Computed values

1. monoclinic Zr-Rh-Sn compound Zr$_{3}$Rh$_{4}$Sn (Pm): r2SCAN mean ε2 over 800–2500 nm (interband only, no Drude term) 42
2. tetragonal Ag-Au compound Ag$_{3}$Au$_{4}$ (I4/mmm): r2SCAN mean ε2 over 800–2500 nm (interband only, no Drude term) 26
3. orthorhombic scandium gold tin oxide (Sc$_{4}$AuSnO) (Cmcm): r2SCAN mean ε2 over 800–2500 nm (interband only, no Drude term) 31
4. ZnZr4S8 (R-3m): r2SCAN mean ε2 over 800–2500 nm (interband only, no Drude term) 5.9
5. orthorhombic Pt-Cu compound Pt$_{5}$Cu (Cmmm): r2SCAN mean ε2 over 800–2500 nm (interband only, no Drude term) 79
6. Cu4BiP10 (R3m): r2SCAN mean ε2 over 800–2500 nm (interband only, no Drude term) 9.9
7. orthorhombic strontium palladium phosphide (Sr$_{3}$PdP$_{4}$) (Immm): r2SCAN mean ε2 over 800–2500 nm (interband only, no Drude term) 7.0
8. rhombohedral gallium niobium sulfide (Ga$_{2}$Nb$_{3}$S$_{6}$) (R32): r²SCAN+rVV10 mean ε2 over 800–2500 nm (interband only, no Drude term) 2.5
9. tetragonal Zr-Zn compound Zr$_{2}$Zn (I4/mmm): r2SCAN mean ε2 over 800–2500 nm (interband only, no Drude term) 29
10. tetragonal Ba-Ru-Ga compound Ba$_{2}$Ru$_{2}$Ga$_{5}$ (P4/mmm): r2SCAN mean ε2 over 800–2500 nm (interband only, no Drude term) 4.3
11. orthorhombic Zr$_{3}$NiIr$_{2}$ZnIn$_{2}$ (Amm2): r2SCAN mean ε2 over 800–2500 nm (interband only, no Drude term) 35
12. orthorhombic Hf-Zr-Ir compound HfZrIr (Pnma): r2SCAN mean ε2 over 800–2500 nm (interband only, no Drude term) 28
13. tetragonal Pt-Ag-Au compound PtAg$_{4}$Au (P4/mmm): r2SCAN mean ε2 over 800–2500 nm (interband only, no Drude term) 23
14. monoclinic lanthanum iridium silicide (La$_{3}$Ir$_{2}$Si$_{4}$) (C2/m): r2SCAN mean ε2 over 800–2500 nm (interband only, no Drude term) 28
15. tetragonal Ti-Zn-In compound Ti$_{3}$Zn$_{2}$In (P4/mmm): r2SCAN mean ε2 over 800–2500 nm (interband only, no Drude term) 26
16. tetragonal Pt-In-Al compound Pt$_{9}$InAl$_{2}$ (P4/mmm): r2SCAN mean ε2 over 800–2500 nm (interband only, no Drude term) 24
17. tetragonal Sc-Zr-Ni compound Sc$_{2}$ZrNi$_{2}$ (P4/mbm): r2SCAN mean ε2 over 800–2500 nm (interband only, no Drude term) 35
18. orthorhombic lanthanum nickel germanide (La$_{3}$Ni$_{4}$Ge$_{4}$) (Immm): r2SCAN mean ε2 over 800–2500 nm (interband only, no Drude term) 30
19. orthorhombic Sc-Ni-Ir-In compound Sc$_{2}$NiIrIn$_{4}$ (Amm2): r2SCAN mean ε2 over 800–2500 nm (interband only, no Drude term) 33
20. orthorhombic Mo-Pt compound MoPt$_{5}$ (Cmmm): r2SCAN mean ε2 over 800–2500 nm (interband only, no Drude term) 68
21. tetragonal Ta-Zn-Ga compound TaZnGa$_{2}$ (P4/mmm): r2SCAN mean ε2 over 800–2500 nm (interband only, no Drude term) 28
22. orthorhombic W-Rh-Zn compound WRh$_{6}$Zn$_{5}$ (Cmmm): r2SCAN mean ε2 over 800–2500 nm (interband only, no Drude term) 33
23. rhombohedral tantalum carbide (Ta$_{3}$C) (R$\bar{3}$m): r2SCAN mean ε2 over 800–2500 nm (interband only, no Drude term) 44
24. tetragonal Pt$_{7}$GaGe$_{2}$Bi$_{2}$ (I4/mmm): r2SCAN mean ε2 over 800–2500 nm (interband only, no Drude term) 40